Computed values

formula	space group	case	functional	remark	result
amorphous Ga-Zn oxide (Ga:Zn = 5:1)	-	Ga atom (bonded to 5 O; 3.24 Å from the defect) at an O vacancy with one H 3.9 Å away (charge +1; as H on metal; the missing O was bonded to 3 Ga; the metals nearest to the vacant site are Ga at 1.8 Å, Ga at 2.1 Å, Ga at 2.4 Å, Ga at 2.9 Å and Ga at 3.2 Å)	HSE06 on r2SCAN geometries	such values missed their lab check; a learned potential made the glass	NQCC C_Q for Ga-71 -14.9 MHz
Ru(C6H6)(chd) adsorbed on Ru(10-15) precovered with 5.9 O per nm²	-	1.69 nm² cell, chd: 1,3-cyclohexadiene	RPBE//rev-vdW-DF2	the same calculation in rev-vdW-DF2 missed its lab check on clean surfaces; the layer rearranges into a higher form than its reference, and a lower one may exist; an adsorbate's ring lies on the surface, and has nearly left its metal; the search may have missed a lower arrangement of the layer	adsorption energy E_ads (negative = bound) -0.05 eV
a shorted capacitor of wurtzite Al0.67Sc0.33N (0001) on Al(111) and under Ru(0001)	-	8 cation planes thick, ordered alloy with zigzag chains of the rarer cation, fcc Al and hcp Ru strained to fit the film, abrupt single-domain model, polarized away from the top interface	r2SCAN+rVV10	not checked against measurements	film-center-to-bulk ratio of out-of-plane polarization 98 %
AlN(0001) with 0.75 F per top-layer Al atom	-	C atom (bonded to N and Al of the surface) of reacted CF2 (split into C (on Al and N) and 2 × F (on Al)), adsorbate coverage of 1.00 per nm²	r2SCAN+rVV10	the slab has an unscreened polarization field; other products may be lower	length of the C-N bond to the substrate 1.16 Å; length of the C-Al bond to the substrate 2.01 Å; height z (z = 0 at the top heavy atom of the adsorbate-free surface) -0.2 Å
amorphous phase of In-Ga-Zn-O with 1:4:1 cation stoichiometry	-	O atom (bonded to 1 In and 2 Ga; 3.05 Å from the defect) at an O vacancy (charge +2; the missing O was bonded to 1 In, 1 Ga and 1 Zn; nearest metals Zn at 2.2 Å, In at 2.4 Å, Ga at 2.7 Å, Ga at 3.2 Å and Ga at 3.8 Å)	HSE06 on r2SCAN geometries	such values missed their lab check; a learned potential made the glass	C_Q (e²qQ/h) of ¹⁷O 5.22 MHz
trigonal divanadium nitride	P-31m	vacancy-assisted Ti migration, replacing vanadium, with a vanadium-site vacancy as its partner	optB86b-vdW on r2SCAN geometries	not checked against measurements; a lower path may be missing; activation energies built on it missed their lab check	migration barrier within the (001) plane 2.54 eV; upper bound on the migration barrier for three-dimensional diffusion 2.54 eV; highest saddle-point energy for solute jumps, relative to the most stable solute–vacancy pair 2.35 eV
isolated Cu adatom on Zn(0001) at an A step (square microfacet)	-	-	transition-state theory on RPBE with r2SCAN+rVV10's prefactor	the same calculation in r2SCAN+rVV10 missed its lab check on barriers; the adatom is metastable, as it's lower once it enters or rearranges the surface	hop frequency per pathway along the bottom of the step at 25 °C 4.8e+07 s⁻¹; hop frequency per pathway along the bottom of the step at 100 °C 4.6e+08 s⁻¹; hop frequency per pathway along the bottom of the step at 250 °C 6e+09 s⁻¹; hop frequency per pathway along the bottom of the step at 400 °C 2.5e+10 s⁻¹
the gas-phase dissociative electron attachment e⁻ + TeMe(NEt2) → Te(NEt2) + CH3⁻	-	-	r2SCAN-D4//ωB97X-D3(BJ)	not checked against measurements	E_th (thermochemical, 0 K) 1.92 eV
gas-phase ion-pair formation e⁻ + GeMe(NMe2) → GeMe⁻ + NMe2⁺ (rearranged) + e⁻	-	-	CCSD(T)//ωB97X-D3(BJ)	not checked against measurements	E_th (thermochemical, 0 K) 8.30 eV
NO on O/Rh(111) at an O precoverage of 9.9 atoms/nm²	-	1.01 nm² of surface per periodic cell	r2SCAN+rVV10//rev-vdW-DF2	the same calculation in rev-vdW-DF2 missed its lab check on clean surfaces; the layer rearranges into a higher form than its reference, and a lower one may exist; the search may have missed a lower arrangement of the layer; the slab's lower magnetic state isn't used	adsorption energy E_ads (negative = bound) -1.84 eV; shift in adsorption energy vs. the clean surface (positive if weaker) 0.92 eV
clean Mo(110)	-	Cl atom (bonded to W) of intact adsorbed WCl5, adsorbate coverage of 0.89 per nm²	r2SCAN on r2SCAN+rVV10 geometries	at best metastable, as a reacted form is lower	Cl Bader charge (ground state) -0.58 e
a-InZnO (In:Zn = 1:2)	-	O atom (neighbours Zn at 1.97 Å (which has 4 O), Zn at 2.07 Å (5 O), In at 2.08 Å (5 O), In at 2.29 Å (5 O); 2.93 Å from the defect) at an O vacancy (charge 0; the missing O was bonded to 1 In and 3 Zn; nearest metals Zn at 1.7 Å, Zn at 1.8 Å, In at 2.2 Å, Zn at 2.7 Å and In at 3.0 Å)	r²SCAN	such values missed their lab check; a learned potential made the glass; it may ionize in a larger cell; includes a lasting rearrangement of the glass	C_Q (e²qQ/h) of ¹⁷O -3.60 MHz; quadrupolar asymmetry parameter η_Q 0.70
amorphous Si3N4 with 4.3 NH2/nm² and 4.3 NH/nm²	-	band of the symmetric N-H stretch of NH2 bonded to Si (2 modes per cell) at the reacting site before the step N-H* + Hf(NMe2)4 → N-Hf(NMe2)3* + HNMe2, cell covering 1.2 square nanometres	rev-vdW-DF2	one small patch, and a learned potential made the glass	avg. bond length (stretching bonds) 1.022 Å
MoSSe bilayer sliding from AbA BcB to AbA CaC stacking, lower layer S-Mo-Se and upper layer Se-Mo-S from the bottom	-	biaxial strain ε = +2%, site order: bottom to top, uppercase = anion	r2SCAN+rVV10	this method missed its lab check	Frenkel–Kontorova width of a shear-type domain wall 3.97 nm
a-GaZnO (Ga:Zn = 1:2)	-	Zn atom (bonded to 4 O at 1.91 to 2.09 Å), undefected host, quenched structure no. 5	r2SCAN with semicore states	such values missed their lab check; a learned potential made the glass	⁶⁷Zn quadrupolar coupling constant C_Q -14.8 MHz
cassiterite (tin dioxide)	-	Fe_Sn center, minimum-energy configuration at every charge state	HSE	not checked against measurements	defect relaxation volume in charge state -1 at E_F = E_VBM -2.0 Å^3; ΔV_rel (q = -1, E_F = E_C) -10.8 Å^3
the product complex of the gas-phase protolysis YCp3 + HCOOH → Y(HCOO)Cp2 + CpH	-	singlet	ωB97X-D3(BJ)	-	ΔS(298 K, 1 bar) relative to separated reactants -142.6 J/(mol K); total Hirshfeld charge of the reactant 1 fragment 0.27 e
a-SiO2 (4.1 OH/nm²)	-	C atom (in C2H8NSi; bonded to 3 H and C) of the adsorbed product of the step O-SiH2(NEt2)* → O-SiH2(NHEt)* + CH2=CH2 (earlier: SiH2(NEt2)2 binds at O-H and loses NEt2 as HNEt2), adsorbate coverage of 0.69 per nm²	r2SCAN ΔSCF on r2SCAN+rVV10 geometries	its lab check passed, but had no case like this; one small patch, and a learned potential made the glass; the surface is metastable, as it has a lower form; the product may have lower forms	C 1s core-level binding energy (CLBE, from the surface's pre-adsorption vacuum level, aligned to one measured peak) 290.14 eV
gaseous CrO2Br	-	name: bromodioxochromium	binary-encounter-Bethe (BEB) theory on G0W0 levels//ωB97X-D3(BJ)	not checked against measurements	Maxwellian electron-impact ionization rate coefficient at T_e = 2 eV 1.5e-16 m³/s; Maxwellian electron-impact ionization rate coefficient at T_e = 3 eV 1.6e-15 m³/s; Maxwellian electron-impact ionization rate coefficient at T_e = 5 eV 1.2e-14 m³/s; Maxwellian electron-impact ionization rate coefficient at T_e = 10 eV 6.4e-14 m³/s
gas-phase oxidative addition Rh(EtCp)(CO) + H2S → RhH(EtCp)(SH)(CO)	-	-	ωB97X-D3(BJ)	-	Hirshfeld charge on Rh in the product 0.30 e
Ga on As's site near the interface of HfO2 on GaAs(110)	-	1.1 Å into the GaAs from interface 1, the upper (110) face of GaAs against HfO2, at a site bonded to 3 Ga + 1 Hf	HSE	one site in one model; not converged with the cell's size; this method missed its lab check	effective correlation energy U_eff at charge state 0 1.19 eV; effective correlation energy U_eff at charge state -1 0.05 eV
aqueous reaction of water with the MoO3 model cluster MoO2(OH)-OMoO2OH that breaks the Mo–O bond	-	hydrolyzed in pure water, 2 more waters included explicitly	ωB97M-V/SMD//B3LYP-D4	this method missed its lab check; the change with temperature is unreliable; the metal has fewer neighbors than in many solids, so may react far more easily than its film; the metal may hold too few waters; ωB97M-V's barriers on metals are below measured ones; forms with a further bridge, which can be much lower, were left out	Gibbs free energy barrier at 80 °C (largest rise from the reactants or any preceding minimum) 41.9 kJ/mol; log10(k_Eyring/s⁻¹) per bond at 80 °C in pure water 6.7; Gibbs free energy barrier at 160 °C (largest rise from the reactants or any preceding minimum) 57.5 kJ/mol; log10(k_Eyring/s⁻¹) per bond at 160 °C in pure water 6.0
orthorhombic Cu3Al	Pmmn	unsupported nanowire of diameter 0.6 nm with its axis along [010], made, a shorter than b, 12 atoms per repeat, as Al3Cu9, 300 K, current along the wire	r²SCAN	not checked against measurements; partly reconstructed from the ideal cut	conductance in the ballistic limit (Fermi energy shifted by -0.2 eV) 3.50 G₀; conductance in the ballistic limit (Fermi energy shifted by -0.1 eV) 4.30 G₀; conductance in the ballistic limit (Fermi energy shifted by +0.1 eV) 4.04 G₀; conductance in the ballistic limit (Fermi energy shifted by +0.2 eV) 4.62 G₀
gaseous SnHMe3	-	name: hydridotrimethyltin	binary-encounter-Bethe (BEB) theory on G0W0 levels//ωB97X-D3(BJ)	not checked against measurements	total electron impact ionisation cross-section at 12 eV 0.673 Å²; total electron impact ionisation cross-section at 15 eV 2.29 Å²; total electron impact ionisation cross-section at 20 eV 5.97 Å²; total electron impact ionisation cross-section at 30 eV 10.8 Å²; total electron impact ionisation cross-section at 50 eV 14.1 Å²; total electron impact ionisation cross-section at 70 eV 14.5 Å²
chlorine atom adsorbed on the Si termination of IrSi(011)	-	b < a < c setting, Cl coverage 1.3 nm⁻², lowest-energy site	r2SCAN+rVV10 on rescaled rev-vdW-DF2 geometries	the same calculation in rev-vdW-DF2 missed its lab check on pure metals	adsorption energy of Cl referenced to gaseous HCl minus ½ H2, negative if exothermic -1.48 eV
zinc-blende GaP	F-43m	Bi on P's site	DD-RSH-CAM	-	zero-phonon line (ZPL) for electron capture at q = +1 2.07 eV; reorganization energy for electron capture by the q = +1 defect 0.20 eV; mean phonon energy E_ph for capture of an electron by the +1 charge state 33 meV; S (Huang–Rhys, lower bound) for e⁻ capture at q = +1 5.9; configuration-coordinate crossing-point barrier for electron capture by the +1 charge state 4.48 eV; photoluminescence peak energy for radiative recombination of a conduction-band electron with the defect in charge state +1 1.87 eV
a free-standing (-111) film of 5 cation layers cut from monoclinic (P21/c) HfO2	-	with 4 × (O replaced by NH) on each face per 44 Å² cell	r2SCAN+rVV10	not checked against measurements; sensitive to the arrangement of H; the k-mesh can miss a band edge	mean of the top- and bottom-surface EAs 0.86 eV
reaction Ni(dmap)2* → Ni(CH3N(CH3)CH2C(CH3)O)(dmap)* + H* on Al/Ni-terminated NiAl(110) precovered with 11.0 H per nm²	-	1.64 nm² cell, dmap: 1-dimethylamino-2-propoxide	harmonic transition-state theory on optB88-vdW//rev-vdW-DF2	the same calculation in rev-vdW-DF2 missed its lab check on clean surfaces' barriers; the saddle has no imaginary mode on a rigid slab; any barrier to entering the layer is left out; may be too fast, as any rise to the separated fragments isn't counted	log10 of the reactive sticking probability at 300 °C, assuming no blocking by the layer -0.2
a-InGaO (In:Ga = 1:2)	-	O atom (bonded to 2 In and 1 Ga at 1.95 to 2.15 Å), undefected host, quenched structure no. 4	LAK on r2SCAN geometries	such values missed their lab check; a learned potential made the glass	C_Q (e²qQ/h) of ¹⁷O 4.99 MHz
N_O near the a-SiO2/a-InGaZnO4 interface (model 2)	-	1.5 Å from interface 1 on the amorphous InGaZnO4 side	r²SCAN	one site in one model; the glass itself may hold the carrier; the defect moves or rebonds away from this site; an unsure charge correction; the same calculation in HSE06 missed its lab check	ε(+4/0) − E_VBM, a-InGaZnO4 0.98 eV
SiMe3(NHSiMe3) adsorbed on fluorinated rutile TiO2(110), with 5.2 terminal F and 5.2 bridging F per nm²	-	molecularly adsorbed at 0.87 per nm²	r2SCAN+rVV10	the gap nearly closes, so it's sensitive to the cell and method; the surface is metastable, as it has a lower form; at best metastable, as a reacted form is lower in r2SCAN+rVV10	energy cost of deforming the surface to its adsorbed geometry 0.09 eV; distortion energy of the adsorbate, E_dist,ads 0.06 eV; interaction energy of the deformed adsorbate and surface -0.88 eV; nonlocal vdW term of the adsorption energy -0.48 eV
monoclinic zirconia	P21/c	La_Zr center, total magnetic moment 2 μB for q = +1 and 1 μB for q = 0	DD-r2SCAN	the same atoms are lower as another defect	mass-weighted atomic displacement between the relaxed +1 and 0 charge states 2.50 amu^½ Å; maximum atomic displacement between charge states +1 and 0 0.35 Å